First-principles data

orthorhombic NbRuIrCo [Pmmm], under 6 GPa by DFT-LDA → lowest optical phonon at the zone centre (negative if imaginary) 151.6 cm⁻¹